First-principles data

crystal & symmetry & system & method & remark & result \\
\hline
barium vanadium oxide Ba$_2$V$_3$O$_9$ & P2$_1$ & - & M08-SO & doubtful & calculated largest E$_g$ near the Fermi energy 6.940 eV \\
WIr$_2$Co intermetallic & Ama2 & - & DFT-r2SCAN & - & density of states within about 0.4 eV of the Fermi energy 0.505 states/eV per atom; DOS spin polarization near E$_F$ 3.82 %; maximum spin magnetic moment on a single atom 1.423 μB \\
magnesium cadmium zinc oxide MgCd$_2$Zn$_4$O$_7$ & Cm & - & DFT-HSE06 & - & calculated largest E$_g$ near the Fermi energy 2.237 eV; calculated energy separation between the highest filled and lowest empty states 2.237 eV \\
PtBiS & P213 & (001) surface, 9.4 Å film & HSEsol+SOC & - & work function φ 4.75 eV \\
GaAl5PAs5 & Pmm2 & - & DFT-HSE06 & - & calculated largest E$_g$ near the Fermi energy 2.031 eV; calculated energy separation between the highest filled and lowest empty states 2.031 eV \\
MoAl$_5$ intermetallic & C2/c & Mo-site Sr ($\mathrm{Sr_{Mo}}$), 1 out of 6 & DFT-r2SCAN & - & a 8.629 angstrom; b-axis lattice constant 4.977 angstrom; c-axis lattice parameter 9.338 angstrom; ⟨d$_{NN}$⟩ (dopant site, 12-fold coordination) 2.943 angstrom; change in average atomic volume 4.907 % \\
titanium niobium aluminum carbide Ti$_3$Nb$_2$Al$_2$C$_3$ & R$\bar{3}$m & neutral Nb on the Al site ($\mathrm{Nb_{Al}}$), 40-atom cell, chemical potentials of the pure elements & DFT-PBEsol & - & energy of formation 1.71 eV \\
PtPd5Cu6 & C2/m & - & HISS & - & density of states within about 0.4 eV of the Fermi energy 0.342 states/eV per atom \\
Y$_2$OBr$_2$ & C2/m & - & DFT (LDA) & - & density of states within about 0.2 eV of the Fermi energy 0.668 states/eV per atom \\
Sc2TiAs3 & I4/mmm & - & LDA (VWN) & - & density of states within about 0.2 eV of the Fermi energy 0.448 states/eV per atom \\
CdIn7P4As3Sb & P1 & close pair & DFT (LDA) & doubtful: it includes the strain energy of another functional's geometry & defect pairing energy (negative when pairing is favourable) 0.296 eV \\
Ti$_5$Co$_6$Cu intermetallic & Immm & - & DFT-HSE06 & - & calculated bandgap 0.00 eV \\
MnPd14Au & P4/mmm & neutral Au-on-Pd antisite (site 3 of 5), 32-atom cell, from the pure elements & DFT-r2SCAN & - & energy of formation -0.20 eV \\
UPO$_4$Cl & Cmcm & Cl-site S ($\mathrm{S_{Cl}}$), 1 out of 4 & v2-sregTM & - & total spin moment per cell 7 μB; maximum spin magnetic moment on a single atom 1.902 μB \\
LaY$_2$Cu intermetallic & P4/mmm & (110) surface plane, thickness t = 9.9 Å & DFT-HSE06 & - & calculated bandgap 0.00 eV \\
NaMnO4 & P21/c & neutral O vacancy (site 4 of 4), 24-atom cell & DFT-HSE06 & doubtful & calculated largest E$_g$ near the Fermi energy 2.215 eV \\